RPBE harmonic vibrations predicts that Ni3Pd-coated nickel (111) at 170 °C under a strain of +2% has a C-O stretch of atop CO of 2030 cm⁻¹.
RPBE harmonic vibrations predicts that the Rh3Ag overlayer on the Rh(111) substrate at 100 °C has a C-O stretch of atop CO of 2014 cm⁻¹.
RPBE harmonic vibrations gives the Ni3Zn/Co/Ni(111) system at a strain of +2% and a temperature of 300 °C a C-O stretch of atop CO of 2027 cm⁻¹.